First-principles data

[DFT (PBEsol)] PtCu3 (Pm-3m), at 12 GPa (remark: doubtful): bulk resistivity at room temperature = 3 μΩ-cm [observed: PtCu3 (Pm-3m) at ambient pressure: resistivity = 2.7 μΩ cm (298 K, ordered, phonon part only)]
[r2SCAN meta-GGA] hexagonal sodium antimonide (P63/mmc), biaxially strained by +1% in the (0001) plane: a = 5.373 Å, unit-cell parameter c = 9.463 Å, density = 2.678 g/cm3, mean NN distance = 3.125 Å, distance from antimony to the closest atom in its first coordination shell = 3.102 Å, maximum first-shell bond length around antimony = 3.482 Å [observed: unstrained Na3Sb (Na3As type, P63/mmc): density = 2.67 g/cm³; unstrained Na3Sb (hP8, P63/mmc): a = 5.37 Å]
[GFN1-xTB (tight binding)] cubic BAs (F-43m), +4.5% uniaxial strain along [111]: electron effective mass = 0.37 m0
[r2SCAN meta-GGA] InSn3 (I4/mmm) (remark: doubtful): atomic volume = 27 Å^3/atom